Computed values

Zr3Ge3N8 [R3, rhombohedral]
functional: DFT-PBEsol
remark: doubtful: it includes the strain energy of another functional's geometry
formation energy per atom: -0.7 eV atom⁻¹

B13P2 [R-3m, rhombohedral], P = 8 GPa
functional: DFT (r2SCAN)
length of lattice vector a: 6.001 Å
cell parameter along the c axis: 12.41 Å
density ρ: 2.606 g/cm^3
mean NN distance: 1.741 Å
average nearest-neighbor distance at the 4-coordinate P site: 1.842 Å
measured: B13P2 (B4C type, rhombohedral, R-3m) at ambient pressure: a = 5.984, c = 11.85 Å (hexagonal axes); B13P2 (R-3m) at ambient pressure: density = 2.75 g/cm³ (X-ray)

C, sheet, -0.5% uniaxial strain in its plane, at right angles to a shortest lattice vector
functional: AIREBO (force field)
strain energy: 0.556 meV per atom
σ2D (uniaxial, tensile positive): -1.420 N/m

arsenic telluride (As2Te3), two-dimensional (2D) nanosheet
functional: DFT-PBEsol
calculated min. direct gap: 0.619 eV

In5GaAs6 [Cm, monoclinic]
functional: MACE-MPA-0 (machine-learned potential)
mean atomic volume: 29 A^3/atom

β′-molybdenum trioxide [P21/c, monoclinic], (001) in-plane biaxial strain of +1%
functional: DFT-PBEsol
strain energy: 0.659 meV per atom
mean in-plane normal stress in the tension-positive convention: 0.784 GPa

LiScS2 [R-3m, rhombohedral], (0001) in-plane biaxial strain of -1%
functional: DFT-PBE
mean atomic volume: 18 A^3/atom

ordered BiIn0.5Ga0.5O3 [P-3m1, trigonal]
functional: DFT (LDA)
mean atomic volume: 14 A^3/atom

arsenopyrite-type cobalt diantimonide, uniaxially strained by -2.4% along [100]
functional: SevenNet-0 (machine-learned potential)
strain energy: 2.745 meV per atom
uniaxial stress (+ tensile, − compressive): -1.779 GPa

K2NiF4-type strontium orthostannate [I4/mmm, tetragonal], (110) in-plane biaxial strain of +0.8%
functional: PET-OMAD-S (machine-learned potential)
strain energy: 1.271 meV per atom
mean in-plane normal stress in the tension-positive convention: 1.714 GPa

SrPtSb [P-6m2, hexagonal], (0001) in-plane biaxial strain of +0.75%
functional: DFT-PBEsol
length of lattice vector a: 4.545 Å
cell parameter along the c axis: 4.395 Å
density ρ: 8.543 g/cm^3
mean NN distance: 2.890 Å
shortest bond length from Pt to its first coordination sphere: 2.624 Å
longest Pt bond length in the first coordination shell: 2.624 Å
measured: unstrained SrPtSb (ordered AlB2 type, P-6m2): a = 4.504, c = 4.507 Å

ordered Sn0.25Ge0.75Te [Cm, monoclinic], (001) in-plane biaxial strain of -1.5%
functional: DFT-PBEsol
remark: doubtful: the gap is so narrow that the bands may be inverted
directional harmonic mean hole mass ⟨1/mh*⟩⁻¹: 0.113 mₑ

ordered Hf0.75Ti0.25S2 [I-42m, tetragonal]
functional: DFT (LDA)
remark: doubtful: it includes the strain energy of another functional's geometry
formation energy per atom: -1.4 eV atom⁻¹

CoPdGeSi [Pmn21], on the lattice of CoNiGeSi
functional: DFT-PBE
calculated band-gap energy: 0.0 eV

LuSc3AlN5 [R3m, rhombohedral]
functional: MACE-MPA-0 (machine-learned potential)
mean atomic volume: 11 A^3/atom

Cd3Mg3S5Te [P3m1, trigonal], strained +2.25% in shear between [0001] and [1-100]
functional: DFT-PBEsol
mean NN distance: 2.498 Å
shortest bond length from Cd to its first coordination sphere: 2.509 Å
longest Cd bond length in the first coordination shell: 2.803 Å